Calculated properties

La3As2Se(010) surface (Immm) | r2SCAN meta-GGA | work function φ: 2.72 eV
TiCuGa2 (P4/mmm), (101) surface | r2SCAN meta-GGA | work function φ: 4.28 eV